Task: estimate the PET-OMat-S (machine-learned potential) result for tetragonal intermetallic Hf$_{4}$IrAu (P4/mmm) (+1% uniaxial strain along [001]) (remark: without LO-TO splitting).
Answer: highest Γ-point phonon frequency 170 cm-1

Q: What does r2SCAN give for orthorhombic intermetallic V$_{5}$Ru (Cmmm) (-0.75% biaxial strain in the (100) plane) (remark: without LO-TO splitting)?
A: The highest Γ-point phonon frequency is 314 cm-1.

Task: estimate the PBEsol result for hexagonal KAlSi (potassium aluminum silicide) (P$\bar{6}$m2) (remark: without LO-TO splitting).
Answer: highest Γ-point phonon frequency 444 cm-1

Q: What does HSE06 give for monoclinic strontium metavanadate (C2/m) (on the lattice of BaV2O6) (remark: without LO-TO splitting)?
A: The highest Γ-point phonon frequency is 1022 cm-1.